DFT results

r²SCAN + transition-state theory predicts that interstitial hydrogen in amorphous indium gallium zinc oxide (In:Ga:Zn = 1:1:4) (156-atom model no. 5) (remark: a learned potential made the glass; the activation energy is too high, to judge by measurements) has a defect diffusivity at 100 °C in charge state +1, as log10(D in cm²/s) of -16.5, a defect diffusivity at 200 °C in charge state +1, as log10(D in cm²/s) of -13.2, a defect diffusivity at 300 °C in charge state +1, as log10(D in cm²/s) of -11.0 and a defect diffusivity at 400 °C in charge state +1, as log10(D in cm²/s) of -9.6.

HISS predicts that an N vacancy near the interface of Si3N4 on polar GaN surfaces (GaN(000-1)/a-Si3N4, N face, interface 2, 2.2 Å into a-Si3N4, site coordinated by 3 Si) (remark: one site in one model; not converged with the cell's size; the same calculation in HSE06 missed its lab check) has an Et − Ev (+1/0), GaN of 3.83 eV.

ωB97X-D3(BJ) gives the homogeneous gas reaction in which MoF5 and SiH2Cl2 swap ligands to yield MoHF4 and SiHCl2F a reaction entropy ΔSr (298 K, 1 bar) of 1.2 J/(mol K) and a ZPE contribution to the enthalpy of reaction of 0.8 kJ mol⁻¹.

r2SCAN gives Fe diffusing by the vacancy mechanism in Ru2Al3 (I4/mmm, No. 139) (substituting for Ru, as a complex with a vacant Ru site) (remark: not checked against measurements; an upper bound; activation energies built on it missed their lab check) a migration barrier within the (001) plane of 3.30 eV, an upper bound on the 3D migration barrier of 6.16 eV and a maximum saddle-point energy of the dopant-moving jumps, with the lowest dopant–vacancy pair as zero of 2.48 eV.